{"formula": "Li2OHI", "sg": "Pnma", "xc": "r2SCAN", "rms atomic displacement of lithium per Cartesian direction at 298 K [Å]": 0.182, "rms atomic displacement of oxygen per Cartesian direction at 298 K [Å]": 0.156, "rms atomic displacement of hydrogen per Cartesian direction at 298 K [Å]": 0.229, "rms atomic displacement of iodine per Cartesian direction at 298 K [Å]": 0.178}
{"formula": "Mg5Te4Se", "sg": "P3m1", "case": "T/K = 300", "xc": "r2SCAN+rVV10", "cubic anharmonicity of the forces at classical thermal amplitudes as a percentage of the harmonic term": 23, "Γ_4ph as a percentage of Γ_total for heat-carrying phonons": 16, "percentage contribution of tunneling to thermal conductivity": 2}
{"formula": "Dy3GaO6", "sg": "Cmc21", "xc": "r2SCAN", "average on-site force constant of Dy [N/m]": 249, "average on-site force constant of Ga [N/m]": 366, "average on-site force constant of O [N/m]": 194}
{"formula": "InLa3Se6", "sg": "Cmc21", "xc": "r2SCAN+rVV10", "remark": "without LO-TO splitting", "highest optical phonon frequency at Γ [cm^-1]": 225}
{"formula": "ZnBaPF", "sg": "P4/nmm", "xc": "r2SCAN+SOC", "remark": "The undoped crystal's own electrons and holes change the coefficient by 10 μV/K or more up to 10¹⁸ per cm³ at 600 K and up to 10¹⁹ at 900 K, and the second set's often at heavier doping and lower temperature too. Those values hang on the gap, and on giving electrons and holes the same relaxation time. r2SCAN usually makes a gap too narrow. HSE06 gives these bands a gap of 1.19 eV", "ni(600 K) [cm^-3]": 7.3e+16, "ni(900 K) [cm^-3]": 1.3e+18}
{"formula": "Ba4PdP2", "sg": "I-42d", "xc": "r2SCAN+rVV10", "cv at 298 K [J g⁻¹ K⁻¹]": 0.237}
{"formula": "fergusonite YNbO4", "sg": "C2/c", "xc": "r2SCAN", "max. polar LO freq. [cm^-1]": 844}
{"formula": "angelellite (Fe4O3(AsO4)2)", "sg": "P-1", "xc": "r2SCAN+U", "remark": "without LO-TO splitting", "highest optical phonon frequency at Γ [cm^-1]": 866}